Computed values

PBEsol ΔSCF on r2SCAN+rVV10 geometries run on pristine am-InGaZnO4 surface, surface Zn atom (bonded to H and 3 O; 1.7 Å below the adsorbate-free surface's top heavy atom) beside intact adsorbed SiHMe3, adsorbed at an areal density of 0.86/nm² (remark: its lab check passed, but had no case like this; one small patch, and a learned potential made the glass; its calibration, in a metal, may not carry over; at best metastable, as a reacted form is lower) finished: core-level Zn 2p3/2 binding energy (from the vacuum level of the adsorbate-free surface, calibrated to one measured line) = 1027.51 eV
HSE06 ΔSCF on r2SCAN+rVV10 geometries run on hydroxylated wurtzite ZnO(0001), with 5.6 bridging OH per nm², Zn atom (in HOZn; bonded to O, and to 2 O of the surface) of the adsorbed product of the step O-ZnEt* + H2O → O-Zn(OH)* + C2H6 (earlier: ZnEt2 binds at O-H and loses Et as C2H6), coverage 0.92 per nm² (remark: its lab check passed, but had no case like this; the slab has an unscreened polarization field; the slab's own field lowers the top's lines by roughly 0.2 eV against the substrate's; its calibration, in a metal, may not carry over; the product may have lower forms) finished: core-level Zn 2p3/2 binding energy (from the vacuum level of the adsorbate-free surface, calibrated to one measured line) = 1025.18 eV